[PBEsol] PoSe3 [Im-3m], (001) surface, 17.6 Å film: E_surf = 0.30 J m⁻²
[HSE06] CaCu12 [C2/m], neutral Cu vacancy defect (v(Cu)) (site 1 of 3), supercell of 26 atoms, under calcium-rich conditions (remark: doubtful: it includes the strain energy of another functional's geometry): defect formation energy = 0.78 eV
[r2SCAN] karrooite (MgTi2O5) [Cmcm], In substituting for Ti, 1 in 12: cell parameter a = 3.767 angstrom, lattice constant b = 9.810 angstrom, lattice constant c = 10.01 angstrom, average bond length at the dopant site (6 nearest neighbors) = 2.126 angstrom, volume change per atom = 1.807 %
[HSE06] Y2FePt3Si4 [C222], In incorporated on the Si sublattice (In(Si)) (site 1 of 3), 1-in-12 replacement (remark: doubtful: the average over energy may be far from the value at the Fermi level itself, and can even change the other way): electronic density of states near the Fermi level (within about 0.4 eV) = 0.293 states/eV per atom